Simulation summary

When TiHfTaGe6 in P2 is calculated with LDA (remark: doubtful: it includes the strain energy of another functional's geometry), the TiTa₂Ge₆–TiHf₂Ge₆ mixing energy (C222 endmembers as reference) is -6.222 meV atom⁻¹.